Computed values

## Pb3SnS4 (R-3m), at 8 GPa
PET-MAD-S 1.6 (machine-learned potential) results
softest optical mode frequency at q = 0 (negative if unstable): 48.81 cm^-1

## Fe7Co (Im-3m)
HSE06 hybrid DFT results
ΔEf: -0.1 eV/atom

## Sn2GeSTe2 (P3m1), pressurized to 2 GPa
HSEsol results
theoretical band gap: 0.4 eV

## B19 TiPd, shear strain of +1.12% between the [001] and [100] directions
GGA-PBEsol results
remark: without LO-TO splitting
maximum zone-center phonon frequency (no LO-TO splitting): 248 cm^-1

## VCr2 (I4/mmm)
GGA-PBEsol results
Debye temperature from elastic wave velocities: 573.7 K

## KNa2PO4 (I-42m), on the lattice of KNa2AsO4
DD-RSH-CAM results
theoretical minimum direct energy gap: 8.898 eV

## Li2MgGeTe4 (I-4), (001) in-plane biaxial strain of +2%, no out-of-plane cell relaxation
r2SCAN meta-GGA results
strain energy: 4.123 meV atom⁻¹
average in-plane stress (tensile positive): 1.003 GPa

## CGeSi4 (P3m1)
PET-OMAD-S (machine-learned potential) results
ΔEf: 0.3 eV/atom